compound; system; theory; remark; result
hydroxylated α-Al2O3(0001) surface with 15.3 bridging OH groups per nm²; "surface Al atom (bonded to 5 O; 1.3 Å below the adsorbate-free surface's top heavy atom) beside intact adsorbed SnBr4, at a coverage of 0.73/nm²"; HSE06 ΔSCF on r²SCAN+rVV10 geometries; "its lab check passed, but had no case like this; a bond of the surface opens"; Al 2p3/2 chemical shift referenced to the substrate's own Al 2p3/2 line 0.51 eV
bare NiAl(110) surface; "surface Al atom (bonded to 6 Ni and 4 Al, and to O of the adsorbate; level with the adsorbate-free surface's top heavy atom; one of 2 alike) beside intact adsorbed OH, at a coverage of 1.08/nm²"; RPBE ΔSCF on r²SCAN+rVV10 geometries; its lab check passed, but had no case like this; Al 2p3/2 chemical shift referenced to the substrate's own Al 2p3/2 line 0.46 eV
AlN(10-10) with one OH adsorbed at each top-layer Al site and one H at each top-layer N site; "surface Al atom (bonded to O and 3 N; 1.6 Å below the surface's top heavy atom; one of 6 alike)"; HSE06 ΔSCF on r²SCAN+rVV10 geometries; "its lab check passed, but had no case like this; the surface is metastable, as it has a lower form"; Al 2p3/2 chemical shift referenced to the substrate's own Al 2p3/2 line 0.16 eV
bare RuAl(110) surface; Al atom (bonded to 3 N, and to 2 Ru and Al of the surface) of intact adsorbed Al(NMe2)3, at a coverage of 1.00/nm²; r²SCAN ΔSCF on r²SCAN+rVV10 geometries; its lab check passed, but had no case like this; "Al 2p3/2 chemical shift referenced to the substrate's own Al 2p3/2 line 1.69 eV; Al 2p3/2 core-level shift excluding final-state screening, relative to the same line of the substrate 1.12 eV; screening component of the substrate-referenced aluminum 2p3/2 binding-energy shift 0.57 eV"
β-Si3N4(0001) with 6.0 NH2 and 6.0 NH per nm²; Al atom (bonded to O and 2 C, and to N of the surface) of intact adsorbed AlMe2(OiPr), coverage 0.67 per nm²; r²SCAN ΔSCF on r²SCAN+rVV10 geometries; not checked against measurements; "ΔE_b(Al 2p3/2) relative to the Al site with bonds to O and 2 C in an isolated Me2Al(OiPr) molecule -2.81 eV; initial-state part of the Al 2p3/2 shift (relative to Al bonded to O and 2 C in gaseous AlMe2(OiPr)) -1.68 eV; final-state (screening) part of the Al 2p3/2 shift (relative to Al bonded to O and 2 C in gaseous AlMe2(OiPr)) -1.13 eV"
SiO2(101) (α-cristobalite, single SiOH: 4.9 nm⁻²); "Al atom (in AlClH2N; bonded to N and Cl, and to 2 O of the surface) of the adsorbed product of the step O-AlCl2* + NH3 → O-AlCl(NH2)* + HCl (earlier: AlCl3 monomer binds at O-H and loses Cl as HCl), at a coverage of 0.61/nm²"; PBEsol ΔSCF on r²SCAN+rVV10 geometries; "not checked against measurements; the product may have lower forms"; Al 2p3/2 chemical shift referenced to the aluminum atom bonded to 3 Cl in the free AlCl3 molecule -2.03 eV